Simulation summary

beta-SiC, substitutional Na on the C site; r2SCAN with HSE06 band edges (remark: not converged with the cell's size; a charge may not be stable); (+1/+2) charge transition level above the VBM: 1.69 eV; (+1/+2) charge transition level below the CBM: 0.54 eV; (0/+1) charge transition level above the VBM: 1.88 eV; (0/+1) charge transition level below the CBM: 0.34 eV
an adatom of N on free-standing monolayer 2H-MoSe2; r2SCAN+rVV10 (remark: the same atoms are lower as another defect; such values missed their lab check); (0/+1) charge transition level above the VBM: -0.01 eV; (0/+1) charge transition level below the CBM: 1.58 eV; position of the +1/0 defect transition level relative to E_vac: -5.59 eV; (-1/0) charge transition level above the VBM: 1.34 eV; (-1/0) charge transition level below the CBM: 0.23 eV; position of the 0/-1 defect transition level relative to E_vac: -4.24 eV
2H-MoS2 [P63/mmc], Ga on Mo's site; HSE06 (remark: not checked against measurements); (-1/0) charge transition level above the VBM: 0.43 eV; (-1/0) charge transition level below the CBM: 1.02 eV
ZrO2 [Pca21, #29], substitutional Mg on the Zr site; r2SCAN with HSE06 band edges (remark: the host's gap may be too narrow; the carriers probably lie mostly on the host's atoms); (-2/0) charge transition level above the VBM: 1.29 eV; (-2/0) charge transition level below the CBM: 4.21 eV
Si, Ta interstitial, minimum-energy configuration at every charge state; HSE06 (remark: the spin is unsure); (+1/+2) charge transition level above the VBM: 0.27 eV; pressure derivative of the (+2/+1) level position above the valence-band maximum: -16 meV/GPa; rate of change with pressure of EC − ET for the (+2/+1) level: -2 meV/GPa; vs measured: Si (Fd-3m): defect level above the valence band 0.19 eV (for Ta, double donor, probably interstitial)
alpha-Al2O3 [R-3c], Cl on O's site; DD-RSH-CAM (remark: a lower state may be missing; the host's gap may be too wide; this method missed its lab check); (-1/+1) charge transition level above the VBM: 9.07 eV; (-1/+1) charge transition level below the CBM: 0.91 eV
ZnInGaO4 [R3m], Hf on In's site; HSE06 + a hydrogenic model with r2SCAN's band mass (remark: spin-orbit coupling matters here, and is left out; less sure for a partly filled d or f shell; the host's gap may be too narrow; this method missed its lab check); (0/+1) charge transition level above the VBM: 3.01 eV; (0/+1) charge transition level below the CBM: 0.03 eV
F substitutional at the Te site of freestanding single-layer 2H-MoTe2; dielectric-dependent range-separated hybrid r2SCAN (remark: such values missed their lab check); (0/+1) charge transition level above the VBM: 0.91 eV; (0/+1) charge transition level below the CBM: 0.99 eV; position of the +1/0 defect transition level relative to E_vac: -4.49 eV
AlN, substitutional Hf on the Al site; HSE06 (remark: spin-orbit coupling matters here, and is left out; less sure for a partly filled d or f shell; a lower state may be missing; a charge may not be stable; the host's gap may be too narrow; this method missed its lab check); (-1/0) charge transition level above the VBM: 5.56 eV; (-1/0) charge transition level below the CBM: 0.04 eV
monoclinic HfO2 [P21/c], F on O's site, on the O site with 3 Hf neighbours at a mean 2.08 Å, net spin 0 μB at charge +1 and 1 μB at charge 0; HSE06; (0/+1) charge transition level above the VBM: 5.54 eV; (0/+1) charge transition level below the CBM: 0.18 eV
Sn on S's site in free-standing monolayer 2H-WS2; r2SCAN+rVV10 (remark: such values missed their lab check); (-2/-1) charge transition level above the VBM: 2.42 eV; (-2/-1) charge transition level below the CBM: -0.45 eV; position of the -1/-2 defect transition level relative to E_vac: -3.53 eV
GaAs, substitutional B on the Ga site adjacent to a H interstitial, minimum-energy configuration at every charge state; r2SCAN; (0/+1) charge transition level above the VBM: 0.15 eV; pressure derivative of the (+1/0) level position above the valence-band maximum: 11 meV/GPa; rate of change with pressure of EC − ET for the (+1/0) level: 100 meV/GPa
diamond-cubic Ge [Fd-3m], S on Ge's site, net spin 1 μB at charge +1 and 0 μB at charge 0; HSE06 (remark: it has rearranged away from the named sites); (0/+1) charge transition level above the VBM: 0.44 eV; (0/+1) charge transition level below the CBM: 0.36 eV; vs measured: Ge (Fd-3m): defect level below the conduction band 0.3 eV (for S, donor (+/0), substitutional)
HfZrO4 [Cmmm, #65], substitutional Pb on the Hf site; r2SCAN with HSE06 band edges (remark: spin-orbit coupling matters here, and is left out; the host's gap may be too narrow); (-2/0) charge transition level above the VBM: 2.81 eV; (-2/0) charge transition level below the CBM: 2.49 eV
sinoite (Si2N2O), substitutional F on the O site adjacent to a Si vacancy, minimum-energy configuration at every charge state; DD-r2SCAN (remark: not checked against measurements); (-2/-1) charge transition level above the VBM: 3.78 eV; pressure derivative of the (-1/-2) level position above the valence-band maximum: 23 meV/GPa; rate of change with pressure of EC − ET for the (-1/-2) level: 40 meV/GPa
Al7BN8 [Cm, #8], As interstitial, ordered alloy; HSE06 (remark: a lower state may be missing; a charge may not be stable; the carriers may be the host's own; the host's gap may be too narrow; this method missed its lab check); (-3/-2) charge transition level above the VBM: 4.83 eV; (-3/-2) charge transition level below the CBM: 0.23 eV